Relaxed structures from a DFT study of these cases:
- an O vacancy with added F near the interface of SiO2 on GaN(1-100)
- an O vacancy near the interface of SiO2 on GaN(1-100)

They can include metastable forms and reference structures, such as a clean host or a free molecule. Learned potentials proposed many of the starting structures, and made any amorphous part.

A periodic cell (FGa80H4N80O69Si35, charge -1), relaxed in r2SCAN:
269
Lattice="12.7344 0 0 0 10.3688 0 -0.7418 0.9081 25.2844" pbc="T T T"
N 10.889 4.702 0.405
Ga 10.911 2.728 0.581
N 4.573 4.857 0.621
Ga 10.937 7.937 0.643
Ga 1.396 8.054 0.608
N 10.855 9.891 0.642
N 1.469 10.044 0.593
Ga 1.408 2.805 0.681
N 7.706 4.624 0.686
N 1.398 4.758 0.66
Ga 7.741 8.028 0.688
Ga 4.597 2.898 0.799
Ga 4.553 8.076 0.806
N 4.627 10.03 0.82
Ga 7.737 2.712 0.94
N 7.702 9.999 0.893
Ga 12.525 0.245 1.495
Ga 9.336 5.37 1.539
Ga 12.483 5.43 1.465
N 12.516 2.196 1.565
Ga 2.968 5.493 1.595
N 9.344 7.319 1.615
N 12.552 7.383 1.581
Ga 9.352 0.22 1.72
Ga 2.99 0.296 1.691
N 2.987 2.246 1.676
N 9.411 2.164 1.714
Ga 6.169 5.441 1.651
N 2.923 7.435 1.67
N 6.163 7.384 1.678
Ga 6.153 0.28 1.834
N 6.117 2.22 1.825
N 12.512 4.795 3.338
Ga 12.518 2.833 3.411
N 2.977 4.821 3.426
N 9.353 4.785 3.406
Ga 12.538 8.016 3.422
N 12.536 9.98 3.367
Ga 9.381 2.832 3.514
Ga 2.973 2.866 3.501
N 6.157 4.814 3.485
Ga 2.947 8.037 3.504
Ga 6.164 8.012 3.522
Ga 9.357 7.981 3.461
N 9.359 9.939 3.518
N 2.974 9.994 3.493
Ga 6.157 2.865 3.604
N 6.156 9.962 3.602
Ga 1.358 5.439 4.34
Ga 10.953 5.43 4.341
Ga 10.972 0.233 4.38
Ga 1.36 0.26 4.373
N 1.363 2.216 4.37
N 4.545 2.214 4.448
N 7.784 2.2 4.436
N 10.969 2.19 4.4
Ga 7.775 5.435 4.386
Ga 4.552 5.455 4.401
N 1.362 7.39 4.406
N 4.546 7.401 4.417
N 7.769 7.379 4.41
N 10.963 7.379 4.378
Ga 7.778 0.241 4.452
Ga 4.547 0.26 4.458
Ga 1.372 2.845 6.218
Ga 10.952 2.842 6.233
N 1.375 4.8 6.182
N 4.567 4.807 6.228
N 7.771 4.799 6.218
N 10.949 4.798 6.184
Ga 10.968 8.02 6.232
N 1.38 9.982 6.206
N 10.963 9.974 6.215
Ga 7.779 2.846 6.268
Ga 4.563 2.854 6.272
Ga 1.381 8.026 6.253
Ga 4.553 8.029 6.269
Ga 7.766 8.024 6.256
N 4.556 9.979 6.267
N 7.769 9.975 6.268
N -0.207 2.199 7.144
N 2.961 2.203 7.134
Ga -0.205 5.436 7.149
Ga 2.96 5.44 7.146
Ga 6.172 5.442 7.15
Ga 9.369 5.435 7.146
N 9.374 7.387 7.14
N 6.175 2.209 7.151
N 9.369 2.207 7.173
N -0.189 7.388 7.194
N 2.962 7.392 7.196
N 6.158 7.393 7.158
Ga -0.193 10.613 7.162
Ga 2.959 10.617 7.168
Ga 6.16 10.621 7.165
Ga 9.375 10.621 7.155
Ga -0.211 2.847 8.979
Ga 2.973 2.842 8.967
Ga 6.18 2.862 8.987
Ga 9.364 2.856 9.024
N -0.206 4.801 8.976
N 2.967 4.797 8.965
N 6.178 4.812 8.976
N 9.37 4.803 8.975
Ga 6.15 8.029 9.009
Ga 9.384 8.034 8.977
N -0.189 9.967 8.985
N 2.974 9.968 8.985
N 6.158 9.98 8.98
N 9.368 9.991 8.98
Ga -0.161 8.016 9.063
Ga 2.967 8.022 9.07
N 1.381 2.157 9.829
N 4.586 2.19 9.845
N 7.778 7.382 9.846
N 7.757 2.232 9.942
N 10.95 2.221 9.943
Ga 1.387 5.442 9.941
Ga 7.783 5.426 9.916
Ga 4.559 5.451 9.905
N 10.958 7.383 9.925
Ga 1.399 10.568 9.945
Ga 4.561 10.6 9.919
Ga 7.752 10.647 9.87
Ga 10.965 10.632 9.907
Ga 10.949 5.427 9.955
N 4.566 7.405 9.981
N 1.415 7.392 10.081
Ga 1.385 2.849 11.608
Ga 4.577 2.888 11.637
Ga 7.79 8.067 11.634
N 1.347 4.775 11.706
N 4.583 4.822 11.687
N 4.548 9.97 11.736
N 7.739 10.014 11.669
N 10.96 9.975 11.708
Ga 7.736 2.872 11.807
Ga 10.98 2.897 11.8
N 7.808 4.807 11.76
N 10.925 4.836 11.787
Ga 10.965 8.025 11.75
N 1.424 9.915 11.765
Ga 4.581 8.021 11.866
Ga 1.442 7.982 12.05
N 2.979 2.224 12.481
N -0.132 2.109 12.608
N 9.361 2.184 12.644
Ga 6.165 5.42 12.61
N 6.282 7.376 12.61
N 9.33 7.456 12.635
Ga 9.35 10.62 12.579
N 6.112 2.182 12.728
Ga -0.177 10.525 12.685
Ga 2.98 10.642 12.742
Ga 6.146 10.585 12.662
Ga 9.362 5.467 12.783
Ga -0.146 5.39 12.857
N -0.282 7.372 12.858
Ga 2.884 5.273 12.952
N 3.168 7.362 13.13
H 9.374 2.46 13.629
Si 2.95 3.155 13.994
F 1.317 5.777 14.092
Si 0.01 2.775 14.226
O 12.059 4.205 14.192
O 6.12 4.49 14.174
Si 9.249 8.213 14.241
O 6.111 9.588 14.194
O 9.218 9.813 14.18
H 2.896 10.341 14.228
Si 5.799 2.937 14.312
Si 6.41 8.016 14.252
O -0.177 9.611 14.271
Si 12.171 8.075 14.489
O 9.241 5.142 14.578
O 1.56 2.739 14.732
O 4.264 2.645 14.793
Si 3.678 7.46 14.884
O 7.861 7.679 14.906
O 10.624 7.763 14.936
O 5.272 7.131 14.974
O 11.922 1.738 15.147
O 6.644 2.2 15.451
O 3.648 8.886 15.705
O 0.169 7.391 15.752
O 3.03 6.343 15.88
Si 9.269 4.652 16.098
O 10.129 3.282 16.19
Si 11.27 2.225 16.526
O 7.82 4.179 16.646
Si 7.18 2.728 16.878
O 10.668 0.936 17.29
O 8.092 1.476 17.288
O 9.776 5.674 17.256
Si 3.891 9.161 17.295
O -0.33 2.932 17.427
Si 0.127 7.556 17.36
Si 2.847 6.389 17.498
O 0.423 9.133 17.579
O 2.809 10.316 17.659
O 1.287 6.553 17.901
O 3.618 7.723 18.009
O 5.292 9.623 17.999
O 6.13 2.962 18.073
Si 9.333 1.075 18.189
O 3.483 5.1 18.242
O 11.525 7.245 18.202
Si 1.428 10.022 18.451
Si 10.161 6.477 18.596
Si 0.341 2.569 18.842
O 0.732 1.012 18.913
O 9.043 10.055 18.888
O 1.621 3.484 18.996
O 8.969 7.493 19.032
O 9.561 2.299 19.233
Si 3.064 4.009 19.374
O 4.078 2.765 19.512
Si 5.674 2.535 19.552
Si 5.644 9.82 19.595
O 1.815 9.114 19.709
Si 8.573 8.844 19.82
O 6.039 0.998 19.857
O 12.053 2.912 20.034
O 10.42 5.584 19.952
O 6.954 8.935 20.022
Si 10.599 2.385 20.475
O 4.333 9.518 20.528
O 6.375 3.404 20.741
O 3.012 4.662 20.848
Si 2.905 8.783 20.83
O 3.237 7.218 20.872
O 10.776 0.872 20.98
O 8.114 5.358 21.141
O 5.401 5.789 21.201
O 9.436 8.976 21.212
Si 9.712 5.069 21.323
O 9.981 3.475 21.493
Si 6.644 4.789 21.527
Si 3.803 5.88 21.518
O 12.067 8.983 21.771
Si 10.685 9.854 21.8
O 2.075 9.143 22.164
O 10.319 5.743 22.703
Si 0.586 9.295 22.79
O 3.439 5.828 23.107
O 0.315 10.884 23.109
O 6.667 4.689 23.152
O 10.518 10.372 23.321
O 2.635 0.911 23.835
O 8.217 11.056 23.812
O 8.258 6.608 23.932
O 5.435 11.098 23.879
Si 9.864 6.458 24.096
O 5.618 6.833 24.107
Si 6.884 5.862 24.239
O 0.543 8.437 24.156
Si 9.756 1.024 24.279
Si 1.098 1.301 24.255
O 10.12 2.587 24.351
O 0.79 2.865 24.358
Si 4.027 6.647 24.36
O 10.437 7.915 24.361
Si 6.87 1.189 24.538
Si 4.035 1.322 24.496
O 4.082 2.918 24.537
O 3.478 8.132 24.516
H 7.042 8.738 24.463
O 6.973 2.762 24.654
H 0.69 6.007 24.979

A periodic cell (FGa80H4N80O69Si35, charge +1), relaxed in r2SCAN:
269
Lattice="12.7344 0 0 0 10.3688 0 -0.7418 0.9081 25.2844" pbc="T T T"
N 10.903 4.711 0.419
Ga 10.914 2.738 0.596
N 4.582 4.845 0.633
Ga 1.401 8.049 0.607
N 10.86 9.897 0.65
N 1.471 10.038 0.603
Ga 1.413 2.801 0.687
N 7.722 4.617 0.703
N 1.405 4.753 0.673
Ga 10.941 7.943 0.652
Ga 7.747 8.022 0.696
Ga 4.602 2.887 0.805
Ga 4.558 8.065 0.804
N 4.63 10.019 0.833
Ga 7.741 2.705 0.948
N 7.707 9.989 0.909
Ga 12.529 0.244 1.495
Ga 9.347 5.369 1.546
Ga 12.49 5.431 1.47
N 12.52 2.194 1.578
Ga 2.977 5.486 1.596
N 9.352 7.317 1.631
N 12.557 7.382 1.593
Ga 9.356 0.217 1.725
Ga 2.994 0.287 1.693
N 2.99 2.238 1.689
N 9.415 2.162 1.731
Ga 6.178 5.431 1.654
N 2.928 7.427 1.678
N 6.168 7.374 1.69
Ga 6.157 0.272 1.84
N 6.12 2.211 1.839
Ga 12.518 2.83 3.415
N 2.978 4.816 3.442
N 9.356 4.781 3.425
N 12.513 4.792 3.355
Ga 12.539 8.014 3.425
N 12.535 9.978 3.38
Ga 9.38 2.828 3.522
Ga 2.974 2.861 3.504
N 6.16 4.808 3.501
Ga 2.949 8.031 3.503
Ga 6.166 8.005 3.524
Ga 9.359 7.977 3.466
N 9.359 9.934 3.532
N 2.973 9.988 3.506
Ga 6.157 2.858 3.61
N 6.156 9.954 3.618
Ga 1.359 5.436 4.339
Ga 10.954 5.426 4.347
Ga 10.971 0.23 4.381
Ga 1.359 0.256 4.371
N 1.364 2.212 4.387
N 10.97 2.187 4.418
Ga 4.554 5.45 4.402
Ga 7.776 5.429 4.391
N 1.363 7.387 4.421
N 4.547 7.394 4.433
N 7.771 7.373 4.428
N 10.965 7.375 4.396
Ga 7.778 0.234 4.454
Ga 4.547 0.254 4.458
N 4.544 2.209 4.466
N 7.783 2.193 4.455
Ga 1.368 2.844 6.217
Ga 10.947 2.837 6.237
N 1.37 4.8 6.202
N 7.768 4.793 6.242
N 10.944 4.794 6.21
Ga 1.376 8.027 6.25
Ga 10.961 8.017 6.232
N 1.374 9.982 6.221
N 10.957 9.97 6.232
Ga 7.774 2.839 6.271
Ga 4.559 2.85 6.274
N 4.565 4.804 6.251
Ga 4.553 8.026 6.267
Ga 7.765 8.018 6.257
N 4.552 9.976 6.283
N 7.766 9.969 6.285
Ga -0.211 5.436 7.147
Ga 2.956 5.443 7.137
N -0.208 2.2 7.165
N 2.955 2.204 7.156
N 6.168 2.204 7.174
N 9.364 2.201 7.192
Ga 6.172 5.437 7.151
Ga 9.363 5.431 7.154
N -0.193 7.387 7.213
N 2.958 7.394 7.213
N 6.154 7.386 7.178
N 9.372 7.382 7.165
Ga -0.201 10.614 7.157
Ga 2.953 10.618 7.16
Ga 6.158 10.616 7.162
Ga 9.37 10.614 7.158
Ga -0.223 2.845 8.98
Ga 2.965 2.848 8.966
Ga 6.175 2.849 8.992
Ga 9.348 2.845 9.022
N -0.215 4.802 9.007
N 2.959 4.806 8.987
N 6.177 4.803 9.007
N 9.358 4.795 9.008
Ga 6.154 8.028 9.006
Ga 9.375 8.028 8.987
N -0.199 9.976 9.002
N 2.961 9.981 9.002
N 6.151 9.977 8.995
N 9.359 9.983 9
Ga -0.181 8.028 9.054
Ga 2.962 8.036 9.057
N 1.374 2.191 9.872
N 4.569 2.198 9.877
Ga 7.777 5.421 9.941
Ga 1.37 5.466 9.904
Ga 4.569 5.453 9.867
N 7.771 7.372 9.873
Ga 1.383 10.594 9.933
Ga 4.558 10.605 9.904
Ga 7.745 10.636 9.879
Ga 10.949 10.621 9.913
N 7.745 2.224 9.965
N 10.939 2.212 9.952
Ga 10.932 5.428 9.954
N 4.555 7.4 9.993
N 10.957 7.38 9.96
N 1.405 7.408 10.092
Ga 1.361 2.879 11.634
Ga 4.574 2.855 11.661
N 4.563 4.815 11.703
Ga 7.786 8.052 11.653
N 4.539 9.978 11.739
N 7.727 9.998 11.686
N 10.953 9.972 11.736
Ga 7.725 2.85 11.816
Ga 10.936 2.863 11.778
N 1.374 4.845 11.751
N 7.79 4.792 11.814
N 10.914 4.81 11.814
Ga 4.599 8.046 11.842
Ga 10.953 8.024 11.775
N 1.391 9.955 11.774
Ga 1.386 8.036 12.001
N 2.953 2.256 12.525
Ga 2.991 5.498 12.536
N -0.16 2.169 12.63
N 6.258 7.358 12.627
Ga 9.33 10.602 12.605
N 6.087 2.163 12.741
N 9.341 2.166 12.657
Ga 6.167 5.409 12.665
N 9.327 7.439 12.666
Ga -0.208 10.562 12.707
Ga 2.97 10.598 12.711
Ga 6.149 10.562 12.68
Ga -0.229 5.401 12.762
Ga 9.35 5.458 12.826
N -0.242 7.347 12.912
N 3.107 7.364 13.119
H 9.371 2.443 13.641
Si 2.889 2.72 14.168
F 2.865 4.387 14.155
O 5.93 4.448 14.196
O 6.087 9.562 14.208
O 9.167 9.798 14.204
H 2.919 10.393 14.22
Si 0.009 2.789 14.256
Si 5.777 2.868 14.34
O -0.125 4.379 14.269
Si 6.384 7.992 14.277
Si 9.229 8.203 14.274
O -0.201 9.636 14.284
Si 12.164 8.097 14.527
O 9.5 5.036 14.594
O 1.492 2.34 14.821
O 4.274 2.427 14.87
Si 3.643 7.468 14.906
O 7.839 7.62 14.906
O 5.226 7.097 14.967
O 10.619 7.78 14.956
O 11.628 1.955 15.058
O 6.672 2.164 15.438
O 0.192 7.377 15.745
O 3.64 8.905 15.681
O 2.89 6.368 15.822
Si 9.375 4.723 16.173
O 7.91 4.138 16.488
Si 11.367 2.299 16.622
O 10.405 3.563 16.633
Si 7.284 2.709 16.835
O 8.259 1.482 17.134
O 9.604 5.898 17.249
O 0.056 2.692 17.261
Si 3.891 9.153 17.295
O 10.776 1.031 17.419
Si 0.112 7.574 17.373
Si 2.802 6.376 17.473
O 0.412 9.152 17.563
O 2.796 10.289 17.663
O 1.259 6.559 17.91
O 3.64 7.68 17.939
O 5.29 9.614 17.989
O 6.31 2.969 18.076
Si 9.357 1.077 18.209
O 3.432 5.06 18.151
O 11.498 7.275 18.182
Si 1.437 9.973 18.494
Si 10.128 6.542 18.635
Si 0.438 2.488 18.822
O 9.019 10.026 18.812
O 0.806 0.945 19.086
O 1.657 3.441 19.127
O 8.957 7.517 19.152
O 9.403 2.246 19.329
O 4.166 2.785 19.39
Si 3.118 4 19.355
Si 5.755 2.554 19.53
Si 5.636 9.84 19.593
O 11.941 2.936 19.742
O 1.837 8.968 19.667
O 6.072 1.008 19.821
O 10.448 5.595 19.932
Si 8.554 8.9 19.857
O 6.936 8.964 20.046
Si 10.593 2.393 20.428
O 4.306 9.567 20.5
O 6.401 3.412 20.748
O 3.146 4.667 20.813
Si 2.92 8.766 20.833
O 10.893 0.905 20.946
O 3.326 7.226 20.9
O 8.176 5.33 21.154
O 5.492 5.821 21.22
O 9.419 9.101 21.229
Si 9.776 5.08 21.328
O 10.1 3.497 21.491
Si 6.703 4.787 21.545
Si 3.895 5.884 21.529
O 12.063 8.987 21.778
Si 10.717 9.911 21.799
O 2.068 9.151 22.139
O 10.36 5.77 22.708
Si 0.589 9.292 22.791
O 3.491 5.8 23.106
O 0.326 10.881 23.113
O 6.71 4.679 23.169
O 10.542 10.435 23.311
O 2.64 0.894 23.848
O 8.222 11.05 23.828
O 8.28 6.61 23.946
O 5.439 11.08 23.892
Si 9.887 6.473 24.101
O 5.639 6.824 24.132
O 0.56 8.432 24.157
Si 9.756 1.044 24.288
Si 1.105 1.294 24.261
Si 6.908 5.857 24.253
O 10.102 2.609 24.368
O 0.797 2.858 24.369
Si 4.047 6.63 24.367
O 10.449 7.934 24.37
Si 6.871 1.177 24.549
Si 4.04 1.309 24.504
O 4.086 2.905 24.547
O 3.483 8.11 24.52
H 7.055 8.731 24.473
O 6.965 2.75 24.67
H 0.695 6.001 24.991

A periodic cell (FGa80H4N80O69Si35, charge -1), relaxed in r2SCAN:
269
Lattice="12.7344 0 0 0 10.3688 0 -0.7418 0.9081 25.2844" pbc="T T T"
N 10.896 4.714 0.402
Ga 10.911 2.742 0.586
N 4.581 4.862 0.639
Ga 10.939 7.946 0.637
Ga 1.398 8.059 0.6
N 10.856 9.903 0.64
N 1.468 10.049 0.591
Ga 1.41 2.81 0.678
N 7.714 4.632 0.694
N 1.403 4.765 0.661
Ga 7.743 8.034 0.693
Ga 4.599 2.903 0.802
Ga 4.554 8.08 0.808
N 4.627 10.034 0.825
Ga 7.737 2.719 0.943
N 7.702 10.002 0.901
Ga 12.526 0.253 1.493
Ga 9.343 5.381 1.54
Ga 12.487 5.439 1.463
N 12.517 2.204 1.565
Ga 2.971 5.499 1.599
N 9.349 7.329 1.618
N 12.552 7.392 1.579
Ga 9.353 0.228 1.721
Ga 2.989 0.301 1.69
N 9.411 2.173 1.718
N 2.986 2.252 1.677
Ga 6.176 5.447 1.66
N 2.923 7.441 1.672
N 6.165 7.391 1.685
Ga 6.153 0.287 1.838
N 6.118 2.226 1.83
N 12.51 4.805 3.338
Ga 12.516 2.842 3.409
N 2.976 4.83 3.432
N 9.351 4.794 3.408
Ga 12.536 8.025 3.421
N 12.534 9.99 3.368
Ga 9.378 2.842 3.516
Ga 2.972 2.874 3.502
N 6.157 4.822 3.493
Ga 2.946 8.046 3.505
Ga 6.164 8.021 3.527
Ga 9.356 7.99 3.463
N 9.357 9.948 3.521
N 2.972 10.002 3.495
Ga 6.154 2.872 3.607
N 6.154 9.97 3.608
Ga 1.357 5.449 4.341
Ga 10.95 5.441 4.339
Ga 10.969 0.243 4.38
Ga 1.358 0.269 4.373
N 1.361 2.225 4.371
N 7.782 2.208 4.439
N 10.967 2.2 4.4
Ga 7.774 5.444 4.391
Ga 4.551 5.464 4.405
N 1.36 7.401 4.409
N 4.545 7.41 4.424
N 7.769 7.389 4.419
N 10.961 7.39 4.383
Ga 7.776 0.249 4.456
Ga 4.545 0.269 4.462
N 4.542 2.223 4.452
Ga 1.369 2.857 6.216
Ga 10.944 2.853 6.231
N 1.371 4.813 6.186
N 4.563 4.816 6.234
N 7.763 4.809 6.224
N 10.939 4.809 6.182
Ga 10.958 8.032 6.237
N 1.377 9.994 6.208
N 10.958 9.986 6.217
Ga 4.559 2.863 6.274
Ga 7.772 2.855 6.269
Ga 1.379 8.038 6.255
Ga 4.553 8.039 6.276
Ga 7.761 8.033 6.266
N 4.552 9.989 6.272
N 7.764 9.985 6.274
N 2.955 2.215 7.135
N 12.521 2.213 7.138
Ga 9.36 5.447 7.147
Ga 2.959 5.452 7.149
Ga 12.52 5.451 7.138
Ga -0.197 0.258 7.159
Ga 2.955 0.26 7.172
Ga 6.155 0.26 7.171
Ga 9.37 0.261 7.159
N 6.17 2.217 7.154
N 9.362 2.217 7.174
Ga 6.166 5.451 7.159
N -0.196 7.403 7.194
N 2.961 7.404 7.203
N 6.154 7.402 7.174
N 9.367 7.4 7.16
Ga -0.222 2.864 8.967
Ga 2.968 2.854 8.966
Ga 6.173 2.866 8.991
Ga 9.343 2.865 9.021
N -0.224 4.819 8.966
N 2.965 4.812 8.973
N 6.17 4.818 8.985
N 9.352 4.814 8.976
Ga 6.143 8.037 9.03
Ga 9.367 8.046 9.003
N -0.193 9.987 8.984
N 2.966 9.983 8.991
N 6.153 9.987 8.987
N 9.363 10.001 8.984
Ga -0.169 8.039 9.059
Ga 2.97 8.037 9.077
N 1.367 2.184 9.822
N 4.576 2.191 9.842
N 10.938 2.23 9.927
Ga 7.768 5.442 9.931
Ga 10.927 5.441 9.934
Ga 1.374 5.485 9.905
Ga 4.562 5.455 9.92
N 7.763 7.396 9.89
N 10.956 7.396 9.941
Ga 4.555 10.6 9.928
Ga 10.961 10.639 9.905
Ga 7.747 10.652 9.879
N 7.746 2.242 9.951
N 4.565 7.407 10.006
Ga 1.392 10.592 9.951
N 1.404 7.428 10.069
Ga 1.365 2.89 11.59
Ga 4.57 2.864 11.64
N 1.314 4.834 11.675
N 4.59 4.801 11.705
Ga 7.755 8.057 11.7
N 4.537 9.963 11.745
N 7.74 10.005 11.67
N 10.969 9.992 11.714
Ga 7.704 2.906 11.822
Ga 10.943 2.887 11.767
N 7.786 4.845 11.765
N 10.882 4.83 11.776
Ga 10.971 8.041 11.766
N 1.409 9.962 11.778
Ga 4.545 8.013 11.912
Ga 1.465 8.027 12.047
N 2.95 2.245 12.462
N -0.16 2.181 12.604
N 9.336 2.194 12.628
Ga 6.144 10.586 12.645
Ga 9.339 10.629 12.574
N 6.09 2.162 12.712
Ga -0.23 5.414 12.69
Ga 6.14 5.438 12.723
N 9.342 7.466 12.665
Ga -0.183 10.573 12.703
Ga 2.958 5.284 12.832
Ga 9.327 5.476 12.808
N 6.244 7.405 12.751
Ga 2.978 10.662 12.762
N -0.235 7.356 12.879
N 3.052 7.342 13.08
H 9.372 2.469 13.612
Si 2.868 3.198 13.963
O 6.498 4.351 14.147
Si 0.043 2.856 14.212
O -0.269 4.422 14.22
F 4.455 5.76 14.209
O 6.23 9.703 14.221
O 9.299 9.844 14.186
H 2.984 10.364 14.25
Si 5.833 2.917 14.309
Si 9.302 8.247 14.266
O -0.168 9.627 14.276
Si 6.456 8.129 14.388
Si 12.213 8.081 14.499
O 9.472 5.047 14.581
O 1.563 2.589 14.736
O 4.258 2.878 14.717
Si 3.781 7.24 14.933
O 7.934 7.725 14.951
O 10.672 7.777 14.957
O 11.733 1.95 15.051
O 5.39 7.46 15.357
O 6.468 2.072 15.511
O 0.234 7.339 15.718
O 3.425 8.731 15.683
O 2.938 6.235 15.934
Si 9.342 4.671 16.134
O 7.927 3.985 16.458
Si 11.4 2.302 16.586
O 10.442 3.57 16.587
Si 7.216 2.611 16.829
O 8.182 1.368 17.13
Si 3.816 9.065 17.234
O 0.059 2.686 17.297
O 9.487 5.826 17.257
Si 0.097 7.506 17.337
O 10.756 1.036 17.356
Si 2.786 6.331 17.543
O 0.338 9.089 17.584
O 2.744 10.224 17.656
O 1.225 6.51 17.941
O 5.221 9.58 17.937
O 3.601 7.647 18.023
O 6.327 2.945 18.127
O 11.46 7.17 18.105
Si 9.349 1.045 18.157
O 3.401 5.042 18.299
Si 1.388 9.912 18.478
Si 10.086 6.484 18.594
Si 0.414 2.433 18.848
O 9.087 9.997 18.815
O 0.745 0.879 19.085
O 8.954 7.489 19.147
O 1.642 3.35 19.223
O 9.385 2.223 19.277
O 4.158 2.744 19.449
Si 3.089 3.941 19.441
Si 5.595 9.785 19.525
Si 5.745 2.505 19.556
O 1.779 8.926 19.676
O 6.032 0.949 19.816
O 11.918 2.898 19.768
Si 8.549 8.878 19.828
O 10.409 5.555 19.914
O 6.926 8.939 19.971
Si 10.544 2.369 20.404
O 4.292 9.479 20.472
O 6.387 3.352 20.795
Si 2.889 8.714 20.807
O 10.827 0.888 20.95
O 3.103 4.575 20.922
O 3.251 7.16 20.918
O 8.131 5.316 21.149
O 5.441 5.771 21.223
O 9.385 9.07 21.231
Si 9.732 5.056 21.307
O 10.031 3.467 21.469
Si 6.667 4.754 21.551
Si 3.847 5.836 21.557
O 12.043 8.987 21.774
Si 10.681 9.89 21.794
O 2.06 9.139 22.127
O 10.327 5.747 22.69
Si 0.581 9.296 22.774
O 3.47 5.795 23.143
O 0.323 10.886 23.099
O 6.687 4.684 23.178
O 10.528 10.418 23.312
O 2.637 0.906 23.837
O 8.216 11.061 23.818
O 8.266 6.618 23.931
O 5.434 11.096 23.885
Si 9.873 6.467 24.084
O 5.63 6.841 24.121
O 0.549 8.444 24.148
Si 1.1 1.301 24.25
Si 6.895 5.87 24.248
Si 9.752 1.045 24.28
O 10.104 2.61 24.355
O 0.792 2.865 24.357
Si 4.041 6.647 24.378
O 10.441 7.927 24.352
Si 6.868 1.188 24.544
Si 4.035 1.323 24.499
O 4.08 2.919 24.541
O 3.48 8.129 24.521
H 7.047 8.746 24.469
O 6.966 2.76 24.664
H 0.697 6.015 24.981
